Calculated properties

RPBE at r2SCAN's lattice gives H in an interstitial position in 4H-carborundum (P63mc) (4H polytype, charge +1, Cs symmetry, local vibrational mode: the 2nd highest of 3, a bend or wag of H across its bond to C) (remark: may lie within the host's longitudinal optical band) a harmonic vibrational frequency of 974 cm-1. RPBE at r2SCAN's lattice predicts that a defect pair of B substituting for Si and a missing N atom in β-trisilicon tetranitride (charge 0, Cs symmetry, local vibrational mode: the only one, mainly a stretch of N-B) (remark: may lie within the host's longitudinal optical band) has a harmonic vibrational frequency of 1176 cm-1. r2SCAN meta-GGA predicts that a defect pair of N substituting for O and H in an interstitial position in low quartz (silicon(IV) oxide) (charge 0, C1 symmetry, local vibrational mode: the 2nd highest of 3, a bend or wag of H across its bond to N) (remark: may lie within the host's longitudinal optical band) has a harmonic vibrational frequency of 1253 cm-1 and a localised-mode wavenumber in the harmonic approximation for ¹⁵N rather than ¹⁴N on the defect's N site of 1241 cm-1. DFT (PBEsol) predicts that the band of the Ge-H stretch of GeH bonded to Ge and two Si (one mode per cell) at the reacting site after the step SbH3(g) → SbH2* + H* (at the two atoms of one dimer (bare Ge and bare Ge)) on otherwise hydrogen-saturated 2×1 silicon (001) surface (in-plane cell area of 2.4 nm²) (remark: the product may have lower forms) has a harmonic frequency of 2002 cm-1. r2SCAN meta-GGA predicts that a defect pair of C substituting for Al and Y substituting for Al in α-aluminum(III) oxide (R-3c) (charge +1, C1 symmetry, local vibrational mode: the highest of 3) (remark: its lab check passed, but had no case like this) has a harmonic vibrational frequency of 1427 cm-1 and a harmonic vibrational wavenumber after ¹²C → ¹³C isotopic substitution of the defect's C of 1386 cm-1. r2SCAN meta-GGA gives a defect pair of Zr substituting for Hf and N in an interstitial position in m-hafnium(IV) oxide (charge +2, C1 symmetry, local vibrational mode: the 2nd highest of 2, an asymmetric O-N-O stretch) (remark: its lab check passed, but had no case like this) a harmonic vibrational frequency of 919 cm-1 and a localised-mode wavenumber in the harmonic approximation for ¹⁵N rather than ¹⁴N on the defect's N site of 901 cm-1. r2SCAN+rVV10 gives the band of the bend of SiH bonded to Ge (one mode per cell) at the reacting site after the step SiH3* → SiH* + H2(g) (at two bonded surface atoms (Ge-SiH3 and Ge-H)) on otherwise H-passivated (110) surface of Ge (in-plane cell area of 1.4 nm²) (remark: the product may have lower forms) a harmonic frequency of 540 cm-1 and a harmonic wavenumber ν̃ of the deuterated analogue (D instead of H) of 393 cm-1.